Calculated properties

With PBEsol, we obtain for Cs2Mg3SiAs4 (C222) a harmonic mean of the directional hole effective masses of 0.812 m_0, a G_Hill of 17.73 GPa, a VRH-averaged elastic modulus E of 43.16 GPa, a maximum phonon frequency at Γ (simulation cell) of 368.6 cm⁻¹, a Hill-averaged Poisson ratio of 0.217 and an isotropic aggregate V_P of 3.498 km s⁻¹.

Calculations on HfCuZn6 (P4/mmm) with HSE06 yield a N(E) within ~0.2 eV of E_F of 0.254 states/eV per atom, a G_Hill of 46.66 GPa, a VRH-averaged elastic modulus E of 120.6 GPa, a C11 of 177.1 GPa, a C12 of 41.34 GPa and a C13 of 75.22 GPa.

Calculations on CsLiWO4 (I-4) with rSCAN yield a calculated E_g^dir of 5.252 eV.

Calculations on ordered K0.5Na1.5HOCl (Pm) with LDA (remark: doubtful: it includes the strain energy of another functional's geometry) yield a formation energy of -1.70 eV atom⁻¹.

Calculations on In3AlPSb3 (P3m1) with PBEsol (remark: metallic, and in good metals electrons carry most of the heat; the lattice part leaves out scattering by electrons, so may be too high) yield a lowest Γ-point phonon frequency excluding acoustic modes (imaginary reported as negative) of 25.99 cm⁻¹, an average lattice thermal conductivity at 300 K of 4.923 W m-1 K-1, a 300 K lattice thermal conductivity (LTC) transverse to the c axis of 5.401 W m-1 K-1, a lattice thermal conductivity κ_L along c at 300 K of 3.966 W m-1 K-1 and a directionally averaged lattice thermal conductivity at 300 K without isotope scattering of 4.935 W m-1 K-1.

With PBEsol+D3, we obtain for BaAsH (P21/m) a lowest Γ-point phonon frequency excluding acoustic modes (imaginary reported as negative) of 47.87 cm⁻¹.

With r²SCAN, we obtain for Fr2AgGaF6 (Fm-3m) (-0.75% isotropic strain within the (111) plane) a lowest Γ-point phonon frequency excluding acoustic modes (imaginary reported as negative) of 61.45 cm⁻¹.

With rVV10, we obtain for SrMgAsI (R-3m) (remark: without LO-TO splitting) a highest optical phonon frequency at Γ of 276 cm⁻¹.

With PET-OMat-S (machine-learned potential), we obtain for MgYZn2Al (I-4m2) (constrained to the MgYZn2In lattice) (remark: without LO-TO splitting) a highest optical phonon frequency at Γ of 263 cm⁻¹.

Calculations on Ba4Ge3O10 (I4/mmm) (uniaxial [110] strain of +1.5%) with optPBE-vdW yield a calculated E_g^dir of 0.418 eV.

Calculations on ordered In0.5Al0.5P0.5As0.5 (P3m1) (at 1 gigapascals) with HSE06 yield a calculated E_g^dir of 2.122 eV.

With LDA, we obtain for MnCo (Pm-3m) an atomic volume of 10.7 Å3/atom.